Simulation summary

interfacial V at coincident Cu(111)/Ru(0001), areal solute density 1/0.72 nm⁻², commensurate 13:12 surface cells, θ = 16.1°, ε(Ru) = -2.7%, -2.7% by r2SCAN (remark: not checked against measurements; an idealized interface, with no sites tried inside the Ru; the conductor would break within itself first) => E(solute on Ru fracture surface) − E(substitutional solute in bulk Cu) -0.56 eV
Ge at the Σ17 (410) symmetric tilt grain boundary ([001] tilt axis) in fcc Cu, 1 solute atom per 0.79 nm² by r2SCAN (remark: not checked against measurements) => E(solute at its as-cleaved free-surface site) − E(solute on a substitutional site in bulk Cu) -0.87 eV
interfacial Si at coincident Cu(111)/Ti(0001), areal solute density 1/0.66 nm⁻², commensurate 4:3 surface cells, θ = 30°, ε(Ti) = -0.6%, -0.6% by r2SCAN (remark: not checked against measurements; an idealized interface, with no sites tried inside the Ti; the conductor would break within itself first) => E(solute on Ti fracture surface) − E(substitutional solute in bulk Cu) 0.04 eV
Zr at the coincidence interface of Cu(111) with Ta-terminated rock-salt TaN(111), one solute atom per 0.72 nm², matched at 13:9 surface cells, rotated by 13.9°, TaN strained by -2.3% and -2.3% by r2SCAN (remark: not checked against measurements; an idealized interface, with no sites tried inside the TaN; the partner has distorted; the conductor would break within itself first) => solute free-surface segregation energy, TaN fracture surface vs bulk Cu substitutional site (negative if favourable) -0.67 eV